Calculations on a B_C center in alpha-Nb2C in Pnma (on 1 of 8 sublattice sites) with PBEsol yield a density of states within about 0.4 eV of the Fermi level of 0.586 states/eV per atom.
Calculations on the (10-11) surface of V4Cr in R-3m (13.8 Å film) with r²SCAN-L yield a density of states within about 0.2 eV of the Fermi level of 1.275 states/eV per atom.
Calculations on Ag5 Pd3 in Cmmm with r²SCAN yield a lattice constant a of 7.891 Å, a lattice constant b of 8.115 Å and a lattice constant c of 4.072 Å.
Calculations on thenardite-type Cd2SiO4 with r²SCAN+D3(BJ)-ATM (remark: doubtful: it includes the strain energy of another functional's geometry) yield a formation energy of -2.10 eV per atom.
Calculations on the (10-10) face of Al1 Ti2 in P63/mmc (11.7-Å-thick slab) with LDA (remark: doubtful: it includes the strain energy of another functional's geometry) yield a surface energy of 2.53 J/m².
Calculations on the (11-20) face of Mo2 N4 Ti1 V1 in P3m1 (7.0-Å-thick slab) with HSE06 (remark: doubtful: it includes the strain energy of another functional's geometry) yield a surface energy of 2.50 J/m².
Calculations on the (110) face of La5 Pt1 Zn4 in P4/mmm (10.4-Å-thick slab) with HSE03 yield a work function of 2.89 eV.
Calculations on a neutral V_Ge center (next to 1 Si and 3 Sn) in Ge2 Si1 Sn1 in P3m1 (32 atoms/cell) with PBEsol yield a density of states within about 0.4 eV of the Fermi level of 0.237 states/eV per atom.
Calculations on a Si_As center (site 6 of 8) in Al4 As8 Ga1 In3 in Pm (on 1 of 16 sublattice sites) with HSE06 yield a calculated widest gap near the Fermi level of 1.452 eV and a calculated gap between filled and empty levels of 0.000 eV.
Calculations on BeZn4S5 in I-4m2 with PBEsol yield a volume of 18.1 Å³ per atom.
With r²SCAN, we obtain for the (100) face of Ca1 Cu2 Zn2 in I4/mmm (4.1-Å-thick slab) a surface energy of 0.99 J/m².
With r²SCAN, we obtain for the (001) surface of Hf4TiN4 in I4/m (4.5 Å film) a work function of 2.82 eV.